DFT results

When the reaction La-O-H* + SiH3(NiPr2) → La-O-SiH3* + HNiPr2 (next cycle's ligand exchange; following O-H* + LaCp3 → O-La(C5H5)2* + CpH and then O-La(C5H5)2* + H2O → O-La(C5H5)(OH)* + CpH and then O-La(C5H5)(OH)* + H2O → O-La(OH)2* + CpH; the grafted La is bonded to two O and two OH of the surface) on (101)-oriented alpha-cristobalite SiO₂ with a silanol number of 4.9 OH/nm2 (all single silanols) (periodic cell with a 1.63 nm² cross section) is calculated with r2SCAN+rVV10 (remark: the reference surface relaxed to a lower form; the starting fragment isn't quite the equation's), the Si–O interatomic distance for the new bond in the product structure is 1.66 Å.
We ran r2SCAN+rVV10 on the reaction O-H* + Si2H6 → O-SiH3* + SiH4 (first ligand exchange) on amorphous InGaZnO₄ with 6.9 × 10¹⁴ OH groups/cm² (periodic cell with a 1.16 nm² cross section) (remark: one patch of a glass that a learned potential made) and found that its Si–O interatomic distance for the new bond in the product structure is 1.62 Å.
When the etch step (*N)2(*NH)Si(OH) + H2O(g) + NH3(g) → (*N)2Si(OH)2···*NH2 + NH3(g) (H2O adding across the Si-N back bond (to *NH), with NH3 as the proton's relay) on (0001)-oriented β-Si₃N₄ covered by NH₂ and NH species at respective areal densities of 6.0 and 6.0 per nm² (periodic slab with a lateral area of 1.50 nm²) is calculated with r2SCAN+rVV10, the interatomic distance between the newly bonded Si and O atoms in the product is 1.76 Å and the interatomic distance between the newly bonded N and H atoms in the product is 1.03 Å.
When the reaction Si2Cl6 → SiCl3* + SiCl3* (dissociative adsorption; SiCl3 = trichlorosilyl) on bare (0001)-oriented α-Al₂O₃ substrate (1.37 nm² slab cell) is calculated with r2SCAN+rVV10, the interatomic distance of the newly created Si-O bond in the reaction product is 1.57 Å and the interatomic distance of the newly created Si-Al bond in the reaction product is 2.61 Å.